DFT-r2SCAN predicts that zinc-blende ZnSe (space group F-43m) has a hydrostatic pressure coefficient of the energy gap of 65.9 meV/GPa, a theoretical band gap volume deformation potential of -4.29 eV, a theoretical direct band gap deformation potential ∂E_g,dir/∂ln V of -4.29 eV and a hydrostatic bulk modulus of 65.2 GPa. When ZnSe (F-43m) is measured, the pressure slope of the gap is 70 meV/GPa (direct gap E0) and the bulk modulus is 62 GPa (zincblende, ultrasonic).
DFT-r2SCAN predicts that PdSi3P2 (space group P1) has a hydrostatic pressure coefficient of the energy gap of 0.9 meV/GPa, a theoretical band gap volume deformation potential of -0.11 eV, a theoretical direct band gap deformation potential ∂E_g,dir/∂ln V of -3.21 eV and a hydrostatic bulk modulus of 116 GPa.
r2SCAN+rVV10 gives Ba2HfZrS6 (space group Fm-3m) a hydrostatic pressure coefficient of the energy gap of -19.5 meV/GPa, a theoretical band gap volume deformation potential of 1.60 eV, a theoretical direct band gap deformation potential ∂E_g,dir/∂ln V of 1.60 eV and a hydrostatic bulk modulus of 81.9 GPa.
r2SCAN+rVV10 gives Cs3BP2 (space group C2/c) a hydrostatic pressure coefficient of the energy gap of 32.6 meV/GPa, a theoretical band gap volume deformation potential of -0.57 eV, a theoretical direct band gap deformation potential ∂E_g,dir/∂ln V of -0.48 eV and a hydrostatic bulk modulus of 17.6 GPa.
DFT-r2SCAN gives CsBaB3O6 (space group P321) a hydrostatic pressure coefficient of the energy gap of 67.2 meV/GPa, a theoretical band gap volume deformation potential of -2.47 eV, a theoretical direct band gap deformation potential ∂E_g,dir/∂ln V of -2.47 eV and a hydrostatic bulk modulus of 36.8 GPa.
DFT-r2SCAN gives K3Yb(SO4)3 (space group Cc) a hydrostatic pressure coefficient of the energy gap of 17.6 meV/GPa, a theoretical band gap volume deformation potential of -0.59 eV, a theoretical direct band gap deformation potential ∂E_g,dir/∂ln V of -0.63 eV, a volume dependence of the magnetic moment, ∂ln m/∂ln V of 0.00 and a hydrostatic bulk modulus of 33.7 GPa.
DFT-r2SCAN predicts that AgSbTeO6 (space group P-31c) has a hydrostatic pressure coefficient of the energy gap of -70.0 meV/GPa, a theoretical band gap volume deformation potential of 4.34 eV, a theoretical direct band gap deformation potential ∂E_g,dir/∂ln V of 4.34 eV and a hydrostatic bulk modulus of 62.0 GPa.
DFT-r2SCAN predicts that Ba3MgNb2O9 (space group P-3m1) has a hydrostatic pressure coefficient of the energy gap of 8.7 meV/GPa, a theoretical band gap volume deformation potential of -1.24 eV, a theoretical direct band gap deformation potential ∂E_g,dir/∂ln V of -1.96 eV and a hydrostatic bulk modulus of 142 GPa.
r2SCAN+U gives NaHf2VF11 (space group C2/m) a hydrostatic pressure coefficient of the energy gap of -52.0 meV/GPa, a theoretical band gap volume deformation potential of 3.89 eV, a theoretical direct band gap deformation potential ∂E_g,dir/∂ln V of 3.84 eV, a volume dependence of the magnetic moment, ∂ln m/∂ln V of 0.04 and a hydrostatic bulk modulus of 74.9 GPa.
r2SCAN+rVV10 gives Cs2Li2PaSe4 (space group C2/m) a hydrostatic pressure coefficient of the energy gap of -27.1 meV/GPa, a theoretical band gap volume deformation potential of 0.85 eV, a theoretical direct band gap deformation potential ∂E_g,dir/∂ln V of 0.84 eV, a volume dependence of the magnetic moment, ∂ln m/∂ln V of 0.14 and a hydrostatic bulk modulus of 31.2 GPa.
r2SCAN+rVV10 gives ZnN4H8Te (space group P21) a hydrostatic pressure coefficient of the energy gap of 143 meV/GPa, a theoretical band gap volume deformation potential of -3.08 eV, a theoretical direct band gap deformation potential ∂E_g,dir/∂ln V of -3.13 eV and a hydrostatic bulk modulus of 21.5 GPa.
r2SCAN+U gives NbVF6 (space group Fm-3m) a hydrostatic pressure coefficient of the energy gap of -11.1 meV/GPa, a theoretical band gap volume deformation potential of 0.92 eV, a theoretical direct band gap deformation potential ∂E_g,dir/∂ln V of 0.88 eV, a volume dependence of the magnetic moment, ∂ln m/∂ln V of 0.23 and a hydrostatic bulk modulus of 83.4 GPa.
DFT-r2SCAN gives K2Li14Pb3O14 (space group Immm) a hydrostatic pressure coefficient of the energy gap of 60.5 meV/GPa, a theoretical band gap volume deformation potential of -4.69 eV, a theoretical direct band gap deformation potential ∂E_g,dir/∂ln V of -4.55 eV and a hydrostatic bulk modulus of 77.5 GPa.
DFT-r2SCAN predicts that SrCu(OH)4·H2O (space group P2/c) has a hydrostatic pressure coefficient of the energy gap of -0.4 meV/GPa, a theoretical band gap volume deformation potential of 0.02 eV, a theoretical direct band gap deformation potential ∂E_g,dir/∂ln V of 0.02 eV, a volume dependence of the magnetic moment, ∂ln m/∂ln V of 0.09 and a hydrostatic bulk modulus of 41.0 GPa.
DFT-r2SCAN gives half-Heusler HfPtSn a hydrostatic pressure coefficient of the energy gap of 9.3 meV/GPa, a theoretical band gap volume deformation potential of -1.43 eV, a theoretical direct band gap deformation potential ∂E_g,dir/∂ln V of -1.14 eV and a hydrostatic bulk modulus of 153 GPa.
r2SCAN+U predicts that Co5AlO8 (space group R-3m) has a hydrostatic pressure coefficient of the energy gap of 1.4 meV/GPa, a theoretical band gap volume deformation potential of -0.29 eV, a theoretical direct band gap deformation potential ∂E_g,dir/∂ln V of -0.80 eV, a volume dependence of the magnetic moment, ∂ln m/∂ln V of 1.62 and a hydrostatic bulk modulus of 214 GPa.